DFT results

Calculations on the gas-phase reaction CoCp2 + H2O → CoCp(OH) + CpH with transition-state theory on CCSD(T)//PBE0-D3(BJ) (remark: not checked against measurements; the saddle lies below the separated products; a ground state's spin is unsure; a large T1 diagnostic; the products need a change of spin; the barrier from the reactants' complex may be much higher) yield a log10 of the rate per molecule in s⁻¹ under 100 Pa of the co-reactant (200 °C) of -13.6, a log10 of the rate per molecule in s⁻¹ under 100 Pa of the co-reactant (300 °C) of -10.7 and a log10 of the rate per molecule in s⁻¹ under 100 Pa of the co-reactant (400 °C) of -8.7. With transition-state theory on CCSD(T)//PBE0-D3(BJ), we obtain for the gas-phase reaction Ir(allyl)(CO)2 + NH3 → Ir(NH2)(CO)2 + propene (remark: not checked against measurements; the saddle lies below the separated products; the barrier from the reactants' complex may be much higher) a log10 of the rate per molecule in s⁻¹ under 100 Pa of the co-reactant (200 °C) of -4.9, a log10 of the rate per molecule in s⁻¹ under 100 Pa of the co-reactant (300 °C) of -3.6 and a log10 of the rate per molecule in s⁻¹ under 100 Pa of the co-reactant (400 °C) of -2.7. With transition-state theory on r²SCAN-D4//PBE0-D3(BJ), we obtain for the gas-phase reaction SbEt3 + H2O → SbEt2(OH) + C2H6 (remark: not checked against measurements; the barrier from the reactants' complex may be much higher) a log10 of the rate per molecule in s⁻¹ under 100 Pa of the co-reactant (200 °C) of -15.3, a log10 of the rate per molecule in s⁻¹ under 100 Pa of the co-reactant (300 °C) of -12.2 and a log10 of the rate per molecule in s⁻¹ under 100 Pa of the co-reactant (400 °C) of -9.9. With transition-state theory on PBE0-D3(BJ), we obtain for the gas-phase reaction SiH3Me + NH3 → SiH2Me(NH2) + H2 (remark: not checked against measurements; the barrier from the reactants' complex may be much higher) a log10 of the rate per molecule in s⁻¹ under 100 Pa of the co-reactant (200 °C) of -13.9, a log10 of the rate per molecule in s⁻¹ under 100 Pa of the co-reactant (300 °C) of -10.9 and a log10 of the rate per molecule in s⁻¹ under 100 Pa of the co-reactant (400 °C) of -8.8. With transition-state theory on ωB97M(2)//PBE0-D3(BJ), we obtain for the gas-phase reaction Ca(Me-amd)2 + H2O → Ca(OH)(Me-amd) + HMe-amd (Me-amd: N,N'-dimethylacetamidinato) (remark: not checked against measurements; the saddle lies below the separated products; the reactants first form a complex; the barrier from the reactants' complex may be much higher) a log10 of the rate per molecule in s⁻¹ under 100 Pa of the co-reactant (200 °C) of 4.8, a log10 of the rate per molecule in s⁻¹ under 100 Pa of the co-reactant (300 °C) of 5.5 and a log10 of the rate per molecule in s⁻¹ under 100 Pa of the co-reactant (400 °C) of 6.1. Calculations on the gas-phase reaction IrCp(cod) + NH3 → Ir(NH2)(cod) + CpH (cod: 1,5-cyclooctadiene) with transition-state theory on ωB97M-V (remark: not checked against measurements; the saddle lies below the separated products; a species has a lower, rearranged form; the barrier from the reactants' complex may be much higher) yield a log10 of the rate per molecule in s⁻¹ under 100 Pa of the co-reactant (200 °C) of -16.8, a log10 of the rate per molecule in s⁻¹ under 100 Pa of the co-reactant (300 °C) of -12.4 and a log10 of the rate per molecule in s⁻¹ under 100 Pa of the co-reactant (400 °C) of -10.2. Calculations on the gas-phase reaction Co(MeCp)(cod) + NH3 → Co(NH2)(cod) + MeCpH (cod: 1,5-cyclooctadiene) with transition-state theory on r²SCAN-D4//PBE0-D3(BJ) (remark: not checked against measurements; the saddle lies below the separated products; a ground state's spin is unsure; the products need a change of spin; the barrier from the reactants' complex may be much higher) yield a log10 of the rate per molecule in s⁻¹ under 100 Pa of the co-reactant (200 °C) of -18.9, a log10 of the rate per molecule in s⁻¹ under 100 Pa of the co-reactant (300 °C) of -15.1 and a log10 of the rate per molecule in s⁻¹ under 100 Pa of the co-reactant (400 °C) of -12.4. Calculations on the gas-phase reaction TiCl4 + H2S → TiCl3(SH) + HCl with transition-state theory on CCSD(T)//PBE0-D3(BJ) (remark: not checked against measurements; the barrier from the reactants' complex may be much higher) yield a log10 of the rate per molecule in s⁻¹ under 100 Pa of the co-reactant (200 °C) of -7.1, a log10 of the rate per molecule in s⁻¹ under 100 Pa of the co-reactant (300 °C) of -5.3 and a log10 of the rate per molecule in s⁻¹ under 100 Pa of the co-reactant (400 °C) of -3.9. With transition-state theory on r²SCAN-D4//PBE0-D3(BJ), we obtain for the gas-phase reaction ZrCl4 + H2O → ZrCl3(OH) + HCl (remark: not checked against measurements; the saddle lies below the separated products; the barrier from the reactants' complex may be much higher) a log10 of the rate per molecule in s⁻¹ under 100 Pa of the co-reactant (200 °C) of 2.4, a log10 of the rate per molecule in s⁻¹ under 100 Pa of the co-reactant (300 °C) of 2.6 and a log10 of the rate per molecule in s⁻¹ under 100 Pa of the co-reactant (400 °C) of 2.8. Calculations on the gas-phase reaction Zr(NMe2)4 + NH3 → Zr(NH2)(NMe2)3 + HNMe2 with transition-state theory on r²SCAN-D4//PBE0-D3(BJ) (remark: not checked against measurements; the saddle lies below the separated products; the barrier from the reactants' complex may be much higher) yield a log10 of the rate per molecule in s⁻¹ under 100 Pa of the co-reactant (200 °C) of 0.7, a log10 of the rate per molecule in s⁻¹ under 100 Pa of the co-reactant (300 °C) of 1.0 and a log10 of the rate per molecule in s⁻¹ under 100 Pa of the co-reactant (400 °C) of 1.2. With transition-state theory on ωB97M(2)//PBE0-D3(BJ), we obtain for the gas-phase reaction SnMe4 + HF → SnMe3F + CH4 (remark: not checked against measurements; the barrier from the reactants' complex may be much higher) a log10 of the rate per molecule in s⁻¹ under 100 Pa of the co-reactant (200 °C) of -6.8, a log10 of the rate per molecule in s⁻¹ under 100 Pa of the co-reactant (300 °C) of -5.0 and a log10 of the rate per molecule in s⁻¹ under 100 Pa of the co-reactant (400 °C) of -3.7. Calculations on the gas-phase reaction As(NMe2)3 + H2O → As(NMe2)2(OH) + HNMe2 with transition-state theory on ωB97M-V//PBE0-D3(BJ) (remark: not checked against measurements; the barrier from the reactants' complex may be much higher) yield a log10 of the rate per molecule in s⁻¹ under 100 Pa of the co-reactant (200 °C) of -6.2, a log10 of the rate per molecule in s⁻¹ under 100 Pa of the co-reactant (300 °C) of -4.7 and a log10 of the rate per molecule in s⁻¹ under 100 Pa of the co-reactant (400 °C) of -3.6. With transition-state theory on ωB97M(2)//PBE0-D3(BJ), we obtain for the gas-phase reaction Hf(OiPr)4 + H2O → Hf(OH)(OiPr)3 + iPrOH (remark: not checked against measurements; the saddle lies below the separated products; the reactants first form a complex; the barrier from the reactants' complex may be much higher) a log10 of the rate per molecule in s⁻¹ under 100 Pa of the co-reactant (200 °C) of 1.4, a log10 of the rate per molecule in s⁻¹ under 100 Pa of the co-reactant (300 °C) of 1.2 and a log10 of the rate per molecule in s⁻¹ under 100 Pa of the co-reactant (400 °C) of 1.1. Calculations on the gas-phase reaction Zr(MeCp)2Me(OMe) + HF → Zr(MeCp)2F(OMe) + CH4 with transition-state theory on ωB97M-V//PBE0-D3(BJ) (remark: not checked against measurements; the reactants first form a complex; the barrier from the reactants' complex may be much higher) yield a log10 of the rate per molecule in s⁻¹ under 100 Pa of the co-reactant (200 °C) of 2.1, a log10 of the rate per molecule in s⁻¹ under 100 Pa of the co-reactant (300 °C) of 2.2 and a log10 of the rate per molecule in s⁻¹ under 100 Pa of the co-reactant (400 °C) of 2.2. With transition-state theory on ωB97M-V//PBE0-D3(BJ), we obtain for the gas-phase reaction ZrCp2Cl2 + NH3 → ZrCpCl2(NH2) + CpH (remark: not checked against measurements; the barrier from the reactants' complex may be much higher) a log10 of the rate per molecule in s⁻¹ under 100 Pa of the co-reactant (200 °C) of -13.5, a log10 of the rate per molecule in s⁻¹ under 100 Pa of the co-reactant (300 °C) of -10.7 and a log10 of the rate per molecule in s⁻¹ under 100 Pa of the co-reactant (400 °C) of -8.7. Calculations on the gas-phase reaction SnF4 + NH3 → SnF3(NH2) + HF with transition-state theory on CCSD(T)//PBE0-D3(BJ) (remark: not checked against measurements; the saddle lies below the separated products; the reactants first form a complex; the barrier from the reactants' complex may be much higher) yield a log10 of the rate per molecule in s⁻¹ under 100 Pa of the co-reactant (200 °C) of 3.1, a log10 of the rate per molecule in s⁻¹ under 100 Pa of the co-reactant (300 °C) of 3.1 and a log10 of the rate per molecule in s⁻¹ under 100 Pa of the co-reactant (400 °C) of 3.1. Calculations on the gas-phase reaction In(OEt)3 + H2S → In(OEt)2(SH) + EtOH with transition-state theory on r²SCAN-D4//PBE0-D3(BJ) (remark: not checked against measurements; the reactants first form a complex; the barrier from the reactants' complex may be much higher; at the collision or kT/h limit) yield a log10 of the rate per molecule in s⁻¹ under 100 Pa of the co-reactant (200 °C) of 6.8. With transition-state theory on PBE0-D3(BJ), we obtain for the gas-phase reaction In(NMe2)3 + H2O → In(NMe2)2(OH) + HNMe2 (remark: not checked against measurements; the saddle lies below the separated products; the reactants first form a complex; the barrier from the reactants' complex may be much higher) a log10 of the rate per molecule in s⁻¹ under 100 Pa of the co-reactant (300 °C) of 6.5 and a log10 of the rate per molecule in s⁻¹ under 100 Pa of the co-reactant (400 °C) of 5.9. With transition-state theory on ωB97M-V//PBE0-D3(BJ), we obtain for the gas-phase reaction Ge(NMe2)4 + NH3 → Ge(NH2)(NMe2)3 + HNMe2 (remark: not checked against measurements; the barrier from the reactants' complex may be much higher) a log10 of the rate per molecule in s⁻¹ under 100 Pa of the co-reactant (200 °C) of -11.5, a log10 of the rate per molecule in s⁻¹ under 100 Pa of the co-reactant (300 °C) of -9.0 and a log10 of the rate per molecule in s⁻¹ under 100 Pa of the co-reactant (400 °C) of -7.2. Calculations on the gas-phase reaction ScBr3 + H2O → ScBr2(OH) + HBr with transition-state theory on ωB97M-V//PBE0-D3(BJ) (remark: not checked against measurements; the saddle lies below the separated products; the reactants first form a complex; the barrier from the reactants' complex may be much higher) yield a log10 of the rate per molecule in s⁻¹ under 100 Pa of the co-reactant (200 °C) of 5.3, a log10 of the rate per molecule in s⁻¹ under 100 Pa of the co-reactant (300 °C) of 5.7 and a log10 of the rate per molecule in s⁻¹ under 100 Pa of the co-reactant (400 °C) of 5.8. Calculations on the gas-phase reaction NbBr5 + NH3 → NbBr4(NH2) + HBr with transition-state theory on ωB97M(2)//PBE0-D3(BJ) (remark: not checked against measurements; the barrier from the reactants' complex may be much higher) yield a log10 of the rate per molecule in s⁻¹ under 100 Pa of the co-reactant (200 °C) of -2.3, a log10 of the rate per molecule in s⁻¹ under 100 Pa of the co-reactant (300 °C) of -1.5 and a log10 of the rate per molecule in s⁻¹ under 100 Pa of the co-reactant (400 °C) of -0.9. With transition-state theory on r²SCAN-D4//PBE0-D3(BJ), we obtain for the gas-phase reaction Ni(EtCp)2 + HF → Ni(EtCp)F + EtCpH (remark: not checked against measurements; the saddle lies below the separated products; the barrier from the reactants' complex may be much higher) a log10 of the rate per molecule in s⁻¹ under 100 Pa of the co-reactant (200 °C) of -1.5, a log10 of the rate per molecule in s⁻¹ under 100 Pa of the co-reactant (300 °C) of -0.8 and a log10 of the rate per molecule in s⁻¹ under 100 Pa of the co-reactant (400 °C) of -0.3. Calculations on the gas-phase reaction MoF5 + SiH4 → MoHF4 + SiH3F with transition-state theory on ωB97M-V//PBE0-D3(BJ) (remark: not checked against measurements) yield a log10 of the rate per molecule in s⁻¹ under 100 Pa of the co-reactant (200 °C) of -2.9, a log10 of the rate per molecule in s⁻¹ under 100 Pa of the co-reactant (300 °C) of -2.0 and a log10 of the rate per molecule in s⁻¹ under 100 Pa of the co-reactant (400 °C) of -1.3. With transition-state theory on ωB97M(2)//PBE0-D3(BJ), we obtain for the gas-phase reaction Cr(acac)3 + NH3 → Cr(NH2)(acac)2 + Hacac (acac: acetylacetonato) (remark: not checked against measurements; the saddle lies below the separated products; the barrier from the reactants' complex may be much higher) a log10 of the rate per molecule in s⁻¹ under 100 Pa of the co-reactant (200 °C) of -11.8, a log10 of the rate per molecule in s⁻¹ under 100 Pa of the co-reactant (300 °C) of -9.2 and a log10 of the rate per molecule in s⁻¹ under 100 Pa of the co-reactant (400 °C) of -7.3.